DFT results

[PBEsol] InCuO in C2/m, monoclinic: theoretical energy gap = 0.00 eV
[PBEsol] Ag6TeSe5 in P3m1, trigonal, -0.75% uniaxial strain along [0001]: average volume per atom = 24.8 A^3/atom
[RPBE] A-type Y2O3 in P-3m1 (remark: doubtful: it includes the strain energy of another functional's geometry): heat of formation = -3.34 eV per atom [lab value: Y2O3 (C-type, Ia-3): formation enthalpy = -1905 kJ/mol]
[PBEsol] SbWAs3 in R-3c, rhombohedral: average volume per atom = 20.7 A^3/atom
[PBE] Hf3ZrO8 in Amm2, orthorhombic, +1.12% shear strain between [010] and [100]: conduction-band effective mass = 0.93 m0
[HSE06@PBE] WMo3Se2Te6 in Pm, monoclinic, -1% biaxial strain in the (001) plane: theoretical energy gap = 1.20 eV
[PBEsol] In2AuCl3 in P-3m1, trigonal (remark: doubtful): cell parameter along the c axis = 10.24 angstrom
[LDA] Zr3Ge2SiN8 in Pm, monoclinic: theoretical energy gap = 1.97 eV
[HSE06] CdZnBr4, two-dimensional crystal: theoretical Eg^dir = 4.543 eV
[LDA] GaTe, sheet, +3% biaxial strain in its plane (remark: without LO-TO splitting): highest optical phonon frequency at Γ = 283 1/cm
[LDA] 2H-SiGe: theoretical energy gap = 0.32 eV [lab value: Si0.5Ge0.5 (alloy, amorphous): optical gap = 1.43 eV (film, hydrogenated a-Si,Ge:H, about 50 at.% Ge, magnetron sputtered, Tauc plot)]
[r2SCAN+D4] zinc-blende ZnS in F-43m: heat of formation = -1.04 eV per atom [lab value: formation enthalpy = -206 kJ/mol (sphalerite, 298 K)]
[HSE06] CdHgSSe in R3m, rhombohedral: theoretical energy gap = 0.79 eV
[rev-vdW-DF2] WMoTe4 in P-6m2, hexagonal: elastic tensor component C33 = 46.53 GPa, elastic tensor component C44 = 20.77 GPa, Poisson's ratio (Voigt–Reuss–Hill average) = 0.185
[PBE] YScInN3 in P3m1, trigonal, +4.5% shear strain between [11-20] and [1-100] (remark: without LO-TO splitting): highest optical phonon frequency at Γ = 576 1/cm
[r²SCAN] GaSb in I-4m2, tetragonal, at 0.5 GPa: a = 5.452 angstrom, cell parameter along the c axis = 3.124 angstrom, theoretical density = 6.848 g/cm^3, average nearest-neighbour interatomic distance = 2.836 angstrom, min. Ga–1NN distance = 2.836 angstrom, longest Ga bond length in the first coordination shell = 3.124 angstrom [lab value: GaSb (zincblende, F-43m) at ambient pressure: density = 5.6 g/cm³ (300 K)]
[PBE0@PBE] SnGeSe2 in Pmn21, orthorhombic: theoretical Eg^dir = 1.738 eV
[PBEsol] In2ScAlN4 in Pm, monoclinic (remark: doubtful): static dielectric constant ε0 = 12.1
[PET-OMat-S (machine-learned potential)] CoNiB2 in Pmn21, -1% uniaxial strain along [100]: elastic strain energy = 0.681 meV/atom, uniaxial stress (+ tensile, − compressive) = -2.728 GPa
[LDA (VWN)] ScGe2SbTe5 in P3m1, trigonal: directionally averaged hole effective mass (harmonic mean) = 0.136 m0
[PBEsol] GaBSb2 in P3m1, trigonal: average volume per atom = 22.9 A^3/atom
[PBE] TiWCP in R3m, +3.6% biaxial strain in the (10-10) plane, other dimensions held: theoretical energy gap = 0.00 eV
[PBE] CoAgAl2 in P4/mmm, tetragonal (remark: doubtful: it includes the strain energy of another functional's geometry): heat of formation = -0.30 eV per atom
[r²SCAN] HfZrNbN3 in I4mm, tetragonal, -2% biaxial strain in the (110) plane: elastic strain energy = 20.66 meV/atom, mean in-plane normal stress in the tension-positive convention = -14.89 GPa